Computed values

Si(100)-(2×1), with one Cl on each dimer atom, etch step (*Si)2(*SiCl)SiCl + HCl(g) → (*Si)(*SiCl)SiCl2 + *SiH (HCl breaking the Si-Si back bond; biaxially strained by -2%), 1.14 nm² cell
functional: transition-state theory on r2SCAN+rVV10
remark: this method missed its lab check on barriers; a higher saddle may lie on the way; a lower path may exist
log₁₀[r(1 Torr, 25 °C)/s⁻¹] for reaction from the gas phase (r per free site): -25.2
log₁₀[r(1 Torr, 250 °C)/s⁻¹] for reaction from the gas phase (r per free site): -13.2
log₁₀[r(1 Torr, 600 °C)/s⁻¹] for reaction from the gas phase (r per free site): -6.7
log10 of the rate constant in s⁻¹ for reaction from the adsorbed state at 25 °C: -19.4
log10 of the rate constant in s⁻¹ for reaction from the adsorbed state at 250 °C: -6.5